Simulation summary

- amorphous InGaZnO4, reaction Ga-O + NH3 → Ga-NH2 + H-O of one molecule with one Ga-O bond, at one 1.85 Å bond picked for a low product, with the attacked Ga bonded to 5 O, and the leaving O to 1 Ga and 2 In at angles of 97° and 150° to the bond, before the molecule comes: r²SCAN+rVV10 (remark: a learned potential made the glass) net atomic charge on the attacked Ga (Bader) 1.92 e, net Bader charge on the departing O -1.31 e